{"formula": "YHf2TaO8", "sg": "I-4m2", "case": "on the lattice of YGe2TaO8", "xc": "r2SCAN", "mean nearest-neighbour distance [angstrom]": 1.889, "average of the 4 shortest interatomic distances from the Hf site [angstrom]": 1.859}